SevenNet-0 (machine-learned potential) gives ordered HgSe0.5Te0.5(1 1 0) in No. 31 (12.0 Å film) a surface formation energy of 0.14 J/m².